- AlIn2PAs2 (space group I-4m2): LDA reciprocal of the direction-averaged inverse hole effective mass 0.085 m_0
- VMgO3 (space group Cmcm), (010) surface plane, 15.2 Å thick film: HSE12s total magnetic moment per atom 0.20 μB/atom
- α-cristobalite GeO2 (space group P41212), (101) surface plane, 4.1 Å thick film: LDA surface energy γ 0.47 J m-2
- Ga2Co2V3 (space group R-3m), tantalum-for-vanadium substitution (Ta_V) (next to 4 Co, 6 Ga and 4 V), 1/12 substitution: r²SCAN (remark: doubtful) lattice constant a 4.163 Å, unit-cell edge length c 17.92 Å, average distance from the dopant site to its 14 nearest neighbors 2.768 Å, ΔV_atom/V_atom 2.169 %
- YScAs (space group P4/nmm), (101) surface, 7.2 Å film: r²SCAN nearest-neighbor distance averaged over all atoms 2.818 Å, distance between the top and bottom atomic planes of the slab 5.665 Å, shortest nearest-neighbor distance 2.726 Å
- Sn2Fe2OsRuZr2 (space group P-42m): HISS mixing energy relative to ZrRuFeSn and ZrOsFeSn in the P-43m structure -4.810 meV per atom
- SnCaLi (space group P-6m2), (11-20) surface plane, 9.7 Å thick film: mBEEF electron affinity χ 3.50 eV
- Na2BaSiSe4 (space group I-42m), neutral Se-on-Si antisite, 32-atom cell, from the pure elements: rev-vdW-DF2 (remark: doubtful: it includes the strain energy of another functional's geometry) energy of formation 2.80 eV
- Fe4ZrHf (space group F-43m), neutral zirconium vacancy (V_Zr), 24 atoms per supercell, pure elements as reference: r2SCAN-L (remark: doubtful: it includes the strain energy of another functional's geometry) energy of formation 3.24 eV
- SrAg2GaS4 (space group I-42m), (100) surface, 13.5 Å film: HISS calculated band gap 0.00 eV
- AuVTi2 (space group P4/mmm), cadmium-for-gold substitution (Cd_Au), 1/8 substitution: SevenNet-0 (machine-learned potential) substitution energy E_sub 1.02 eV
- Ir3Ti4 (space group P63/m), (0001) surface plane, 11.0 Å thick film: GGA-PBEsol surface energy γ 2.41 J m-2
- La2Mg6Ge3 (space group P-62m): PET-OMAD-S (machine-learned potential) second-order elastic constant C44 32.18 GPa, polycrystalline Poisson's ratio ν (Hill average) 0.269, longitudinal acoustic velocity (polycrystalline average) 4.590 km s⁻¹, S-wave velocity of the polycrystalline material 2.579 km s⁻¹, Debye temperature derived from elastic moduli 300.6 K
- Pt3Mn (space group P63/mmc), (0001) surface plane, 4.5 Å thick film: HSE mean density of states in a window of roughly ±0.2 eV centred on E_F 0.362 states/eV per atom, spin polarization P close to the Fermi level -4.99 %, largest local spin magnetic moment μ_spin 4.458 μ_B
- SnP2O6F2 (space group P-3): LDA softest optical mode frequency at q = 0 (negative if unstable) 123.6 cm^-1
- NiPdFeMn (space group P3m1), (11-20) surface plane, 3.8 Å thick film: HSE electron work function 3.93 eV